Calculated properties

Compound  Space group  Case  Method  Remark  Result
bare W(110)  -  band of the C-C stretch of CH bonded to two C and W (mixed with the bend of CH bonded to two C and W; bend of CH bonded to two C and two W; the 3rd highest in wavenumber of 3 such; one mode per cell) at the reacting site after the step aniline → NHPh* + H* (aniline dissociates at a bond to H), 1.1 nm² cell  DFT-PBEsol  the product may have lower forms  d$_{avg}$ of the bonds involved in the stretching mode 1.459 Å
ZnO  P6$_{3}$mc, No. 186  Al on Zn's site at the threading edge (a-type) dislocation, Burgers vector 1/3⟨11-20⟩, line along [0001], glide plane (1-100), core structure: 8 ring, one defect per 10.4 Å of line  dielectric-dependent r²SCAN hybrid on r²SCAN geometries  the same calculation in r2SCAN missed its lab check in Si  binding energy to the dislocation in charge state +1 (positive = attractive) 0.46 eV
SiH$_{4}$ adsorbed on Si-terminated PtSi(011) (axes b < a < c) precovered with 6.3 Cl per nm²  -  in-plane cell area 1.58 nm²  optB88-vdW//rev-vdW-DF2  the same calculation in rev-vdW-DF2 missed its lab check on clean surfaces  adsorption energy (negative values indicate binding) -0.26 eV; ΔE$_{ads}$ relative to the clean surface (positive = weaker adsorption) 0.02 eV
InGaZnO$_{4}$  P2/m, No. 10  W replacing Ga, Ga and Zn ordered in rows, charge +1, spin 1, about Cs symmetry, nucleus: O with 1 W at 2.03 Å and 3 In at 2.21 to 2.26 Å, 2.03 Å from the atom with the most spin  DFT-HSE06  -  ¹⁷O A$_{iso}$ 0.46 MHz; anisotropic ¹⁷O hyperfine coupling constant b (A∥ = a + 2b) 3.11 MHz; ¹⁷O quadrupole coupling constant -0.94 MHz; asymmetry parameter η 0.30; net spin within the atom's Voronoi cell 0.099 electrons; N$_{p}$↑ − N$_{p}$↓ in the atom's PAW sphere 0.030 electrons
amorphous Ga-Zn-O with Ga:Zn = 2:1  -  Zn atom (bonded to 4 O; 3.76 Å from the defect) at an O vacancy holding one H (charge +1; as H on metal; the missing O was bonded to 3 Ga; nearest metals Ga at 1.8 Å, Ga at 1.9 Å, Ga at 2.9 Å, Ga at 3.5 Å and Zn at 3.5 Å)  DFT-r2SCAN  not checked against measurements; a learned potential made the glass; without the cell's charged background, about 0.2 eV higher per unit of positive charge; with the core hole its sign may differ  ΔE$_{B}$(Zn 1s, initial state) with respect to the pristine-film Zn average -0.25 eV; initial-state zinc 1s core-electron binding energy minus that of the same atom without the defect 0.09 eV
one bromine atom introduced into the amorphous Ti$_{35}$Si$_{22}$N$_{43}$ structure  -  individual cell, minimum-energy site, local environment: Ti at 2.62, 2.72, 2.74 Å  DFT-r2SCAN  a most stable site has a host atom moved to another place, and a lower one may have been missed; a learned potential made the glass  Br vib. freq. (lowest of 3, fixed host) 106 cm-1; Br vibrational frequency (host atoms fixed, middle of three modes) 128 cm-1; highest of the three Br vibrational frequencies with host atoms fixed 169 cm-1
bare RuAl(110)  -  ordered monolayer of the carboxylic acid C13H10O2 (R-COOH → RCOO* + ½ H2, R = biphenyl-4-yl), 3.99 molecules per nm², 2 per cell  r²SCAN+rVV10 on rev-vdW-DF2 geometries  this kind of calculation missed its lab check; r2SCAN+rVV10's magnetism here may be an artefact; such changes were mostly too negative  ΔWF upon coating -1.39 eV
amorphous In-Zn-O with In:Zn = 2:1  -  O atom (neighbours In at 2.04 Å (which has 5 O), In at 2.10 Å (5 O), In at 2.10 Å (5 O); 3.03 Å from the defect) at an O vacancy (charge +2; the missing O was bonded to 4 In and 1 Zn; nearest metals Zn at 2.3 Å, In at 2.4 Å, In at 2.4 Å, In at 2.5 Å and In at 2.8 Å)  LAK ΔSCF on r²SCAN geometries  not checked against measurements; a learned potential made the glass; includes a lasting rearrangement of the glass; without the cell's charged background, about 0.2 eV higher per unit of positive charge  ΔE$_{B}$(O 1s) with respect to the pristine-film O average -0.20 eV
vacant O site near the interface of orthorhombic-phase HfO$_{2}$(100) on amorphous SiO$_{2}$  -  5.0 Å into the amorphous SiO2 from interface 1, total charge +1, reaction: Si-H-Si → Si-Si + H on a nearby anion  DFT-HSE06  one path at one site in one model; the end differs between HSE06 and r2SCAN; not checked against measurements  energy of the transition state relative to the final state 0.55 eV; energy difference between final and initial states, E$_{f}$ − E$_{i}$ 0.92 eV
AlN(10-10) surface without adsorbates  -  reaction SiH4(g) → SiH3* + H* (dissociative adsorption; SiH3 goes to the Al atom and H to the N atom) at two top atoms that face each other across a trough (bare Al and bare N), A = 1.23 nm² per surface cell  r²SCAN+rVV10  -  d(Si–Al) at the TS (bond formed) 2.84 Å; d(H–N) at the TS (bond formed) 1.59 Å; R(Si-H) in the transition-state geometry, bond broken 1.71 Å; lower bound on the imaginary mode frequency at the first-order saddle point 1023 cm-1
2H-WSe2  P63/mmc  Re on W's site, net spin 1 μB at charge 0 and 0 μB at charge -1  DFT-r2SCAN  one charge would lose its carrier to a band; such barriers missed their lab check, and real ones can be far lower  classical thermal barrier for electron capture from the 1D configuration-coordinate model, starting charge state 0 0.09 eV
monoclinic ZrO$_{2}$  P2$_{1}$/c, No. 14  Cd replacing Zr, overall spin moment 1 μB when the defect charge is -1, 0 μB when it is -2  HISS  one charge is never the lowest (negative U); the host also self-traps holes; from an extrapolated curve; such barriers missed their lab check, and real ones can be far lower  classical thermal barrier for hole capture from the 1D configuration-coordinate model, starting charge state -2 0.03 eV